Simulation summary

bare Pt(111), O atom (in C5MoO5; bonded to C; O-C 1.13 Å) of reacted Mo(CO)6 (split into C5MoO5 (on Pt) and CO (on Pt)), coverage 0.94 per nm²
functional: r²SCAN on r²SCAN+rVV10 geometries
remark: other products may be lower
Bader charge of O (ground state): -1.08 e

reaction NH* + O* → OH* + N* on Si-terminated CoSi2(111) precovered with 9.9 N per nm², 1.12 nm² of surface per periodic cell
functional: RPBE//rev-vdW-DF2
remark: not checked against measurements; the surface itself rearranges; the layer rearranges into a higher form than its reference, and a lower one may exist; an adsorbed state may be short-lived; may include a further rebuilding of the surface
reaction energy (each species adsorbed separately): -0.08 eV

TiSi2(001) (Strukturbericht C54, clean surface), N atom (bonded to 2 C, and to Ti of the surface; one of 2 alike) of intact adsorbed Sn(NMe2)4, adsorbed at a surface density of 0.64 × 10¹⁴ per cm²
functional: RPBE ΔSCF on r²SCAN+rVV10 geometries
remark: its lab check passed, but had no case like this; the thin slab distorts; the surface is metastable, as it has a lower form; partly dissociated, with a bond stretched by over 18%; at best metastable, as a reacted form is lower
core-level N 1s binding energy (from the Fermi level, calibrated to one measured line): 397.97 eV

HfZrO4 [Pc], Y dopant on a Zr site, polar orthorhombic phase, Hf and Zr in alternate (001) planes, charge 0, spin 1/2, about C1 symmetry, nucleus: Hf with 7 O at 2.03 to 2.28 Å, 4.53 Å from the atom with the most spin
functional: HSE06
remark: a lower, rearranged state exists; the isotropic part lacks core polarization
principal ¹⁷⁷Hf hyperfine value (smallest in size): -0.27 MHz
principal ¹⁷⁷Hf hyperfine value (middle in size): -0.43 MHz
principal ¹⁷⁷Hf hyperfine value (largest in size): 5.61 MHz